r2SCAN+rVV10 run on orthorhombic BaCaMgSb2 (Cmc21, No. 36) finished: E_form = -1.17 eV/atom
DFT-r2SCAN run on hexagonal Y3RuAl3Sn2 (P-62m, No. 189) finished: E_form = -0.75 eV/atom
DFT-r2SCAN run on hexagonal SrYSi4N7 (P63mc, No. 186) finished: E_form = -1.47 eV/atom
DFT-r2SCAN run on orthorhombic CeNiGa (Pnma, No. 62) finished: E_form = -0.58 eV/atom
DFT-r2SCAN run on Li3TbHo2Se6 (C2/m) finished: E_form = -1.96 eV/atom
r2SCAN+rVV10 run on trigonal Na3InCl6 (P-31c, No. 163) finished: E_form = -1.88 eV/atom
DFT-r2SCAN run on cubic CsY(SeO3)2 (Pa-3, No. 205) finished: E_form = -1.93 eV/atom
r2SCAN+U+rVV10 run on monoclinic NaFe2Cl8 (C2/m, No. 12) finished: E_form = -1.04 eV/atom